Simulation summary

At the r²SCAN+rVV10 level, ThI₃Cl (C2/m) shows a calculated SOC-corrected minimum direct gap of 2.62 eV.
According to r²SCAN+rVV10, K₃Cr₂UTe₆ (C2/m) has a saturation magnetization of 0.28 T.
According to r2SCAN, Sr₂Ni₃CuSb₄ (P4̄m2) has a magnitude of CQ(Cu) of 1.30 MHz and a frequency of the uppermost Cu NQR line of 0.648 MHz.
At the r²SCAN+rVV10 level, La₄Bi₂SbSe (P2/m) shows a reflectivity at 450 nm of 36 %, a reflectivity at 550 nm of 35 %, a reflectivity at 633 nm of 35 % and a reflectivity at 650 nm of 35 %.
According to r2SCAN, VPd₆Zn (P4/mmm) has a formation energy from the elements of -0.34 eV/atom.
According to r2SCAN, Rh₂CuSb (I4/mmm) has a dNN(Rh–Cu) of 2.68 Å and a dNN(Rh–Sb) of 2.68 Å.
According to r²SCAN+rVV10, CuAu-type CuInTe₂ has a valence-band separation Ev1 − Ev2 of 0.00 eV.
At the r²SCAN+rVV10 level, PbSe (P6₃/mmc) shows a valence-band separation Ev1 − Ev2 of 0.00 eV.